First-principles data

At the r2SCAN+U level, AcRhPuO6 (P312) shows a shortest Rh–O bond length of 2.02 Å, a shortest Pu–O bond length of 2.10 Å and a shortest Ac–O bond length of 2.51 Å.

At the r²SCAN level, Th2SbON (I-4m2, No. 119) shows a shortest Th–N bond length of 2.37 Å, a shortest Th–O bond length of 2.37 Å and a shortest Th–Sb bond length of 3.50 Å.

At the r²SCAN level, Cr5B2P (I4/mcm, No. 140) shows a first-neighbor distance r(B–B) of 1.84 Å, a shortest Cr–B bond length of 2.17 Å and a shortest Cr–P bond length of 2.37 Å.

According to r²SCAN, α2-Ti3Ga has a first-neighbor distance r(Ti–Ti) of 2.77 Å and a shortest Ti–Ga bond length of 2.81 Å.

At the r²SCAN level, CaAg10Ga2 (Fmmm, No. 69) shows a first-neighbor distance r(Ag–Ag) of 2.67 Å, a first-neighbor distance r(Ga–Ga) of 2.67 Å, a shortest Ag–Ga bond length of 2.70 Å and a shortest Ca–Ag bond length of 3.32 Å.

According to r2SCAN+rVV10, Bi3PoCl7 (P3m1, No. 156) has a shortest Bi–Cl bond length of 2.73 Å and a shortest Bi–Po bond length of 3.08 Å.

At the r2SCAN+rVV10 level, C24H40N2Si2 (P-1, No. 2) shows a shortest H–C bond length of 1.08 Å, a shortest N–C bond length of 1.33 Å, a first-neighbor distance r(C–C) of 1.39 Å and a shortest Si–C bond length of 1.87 Å.

According to r²SCAN, V5Ru6Ga (Cmmm, No. 65) has a shortest V–Ru bond length of 2.57 Å and a shortest Ru–Ga bond length of 2.58 Å.

At the r²SCAN level, SrPt5Si2 (Immm, No. 71) shows a shortest Pt–Si bond length of 2.37 Å and a shortest Sr–Si bond length of 3.22 Å.

At the r²SCAN level, La7Co2Ag2 (Cmmm, No. 65) shows a first-neighbor distance r(Ag–Ag) of 2.67 Å and a shortest La–Co bond length of 2.70 Å.

At the r²SCAN level, MgAuGa (P-62m, No. 189) shows a shortest Au–Ga bond length of 2.66 Å and a shortest Mg–Au bond length of 2.81 Å.

At the r²SCAN level, Ca2Pt2P (C2/c, No. 15) shows a shortest Pt–P bond length of 2.41 Å and a shortest Ca–Pt bond length of 2.93 Å.

At the r²SCAN level, ScVN2 (R-3m, No. 166) shows a shortest V–N bond length of 2.12 Å and a shortest Sc–N bond length of 2.19 Å.

According to r²SCAN, Y5IrGe2 (Pnma) has a shortest Y–Ir bond length of 2.72 Å and a shortest Y–Ge bond length of 3.02 Å.

According to r²SCAN, Th2Ni7 (R-3m, No. 166) has a first-neighbor distance r(Ni–Ni) of 2.45 Å and a shortest Th–Ni bond length of 2.81 Å.

According to r²SCAN, Zr2Zn3In (Fmmm, No. 69) has a first-neighbor distance r(Zn–Zn) of 2.46 Å, a shortest Zn–In bond length of 2.62 Å, a shortest Zr–Zn bond length of 2.94 Å and a shortest Zr–In bond length of 3.03 Å.